At the r2SCAN+rVV10 level, the Mo/o-HfO2/Mo stack in short circuit ((001)-oriented Pca2_1 film, (110)-oriented metal) (8 cation planes thick, bcc Mo strained to fit the film, abrupt single-domain model, polarization counted from cubic fluorite, with 1 O added for each outermost cation at its top interface, polarized away from the top interface, at the interface that the polarization points toward) (remark: not checked against measurements) shows an O(film)–Mo(electrode) contacts per unit interface area of 8.9 per nm², a shortest O(film)–Mo(electrode) distance of 2.06 angstrom, a mean interfacial bond length between film O and electrode Mo of 2.13 angstrom, a Hf(film)–Mo(electrode) contacts per unit interface area of 28.0 per nm², a shortest Hf(film)–Mo(electrode) distance of 2.83 angstrom and a mean interfacial bond length between film Hf and electrode Mo of 3.24 angstrom.